First-principles data

RbAg2YCl6 (space group R-3); LDA (remark: doubtful); directionally averaged hole effective mass (harmonic mean): 2.677 m0
rhombohedral ZrIn2N2 (space group R-3m, #166); vdW-DF3-opt2; directionally averaged hole effective mass (harmonic mean): 0.167 m0
rhombohedral Rb4STe (space group R-3m, #166); r2SCAN (remark: doubtful); directionally averaged hole effective mass (harmonic mean): 2.679 m0
monoclinic SnTiLi4O6 (space group C2/m, #12); PBEsol; directionally averaged hole effective mass (harmonic mean): 1.362 m0; ω_max(Γ) of the simulation cell: 674.2 cm^-1
monoclinic ZnSr2AsSb (space group P21/m, #11); HLE17; directionally averaged hole effective mass (harmonic mean): 0.221 m0
Na2LaSbTe4 (space group P2/m); PBEsol; directionally averaged hole effective mass (harmonic mean): 0.319 m0; G_Hill: 16.11 GPa; modulus of elasticity (Hill average): 40.91 GPa; VRH Poisson's ratio: 0.269; longitudinal wave speed cL in a polycrystal: 3.117 km/s
orthorhombic SrBa2O3 (space group Immm, #71); BEEF-vdW (remark: doubtful); directionally averaged hole effective mass (harmonic mean): 1.047 m0
monoclinic Bi2Au2KRb2Cs (space group Pm, #6); mBEEF; directionally averaged hole effective mass (harmonic mean): 2.074 m0; mixing energy relative to CsK3Au2Bi2 and CsRb3Au2Bi2 in the Pm structure: -0.369 meV atom⁻¹
cubic NbScO4 (space group F-43m, #216); r²SCAN+D3(BJ)-ATM (remark: doubtful); directionally averaged hole effective mass (harmonic mean): 1.911 m0
beta-SrCN2 (space group R-3m), at 8 GPa; rev-vdW-DF2; directionally averaged hole effective mass (harmonic mean): 0.767 m0
BeCuAgGeSe4 (space group I-4); HSE06; directionally averaged hole effective mass (harmonic mean): 0.275 m0; mixing energy relative to BeCu2GeSe4 and BeAg2GeSe4 in the I-42m structure: 13.95 meV atom⁻¹
monoclinic Al2CdGeSbAs3 (space group Cm, #8); WC; directionally averaged hole effective mass (harmonic mean): 0.118 m0